Simulation summary

## Al(100) on top of Cu2HgSiTe4(001)
r2SCAN+rVV10 results
remark: this method failed a lab check: work of separation
work of separation W_sep: 0.964 J m⁻²

## Pm-3m CoAl(110) on I-42d CuAlTe2(103), fit 4
r2SCAN+rVV10 results
minimum atom–atom distance between film and substrate: 2.37 Å
interface dipole barrier: -0.181 eV

## Fm-3m NdTe(100) on Fm-3m BaO(100)
r2SCAN+rVV10 results
remark: this method failed a lab check: work of separation
work of separation W_sep: 0.500 J m⁻²

## RuAs2(101)/Rb2P3(011) interface
r2SCAN+rVV10 with HSE06 band edges results
valence band offset ΔEv (positive if lower in Rb2P3): -0.0264 eV
conduction band offset ΔEc (positive if lower in Rb2P3): -0.385 eV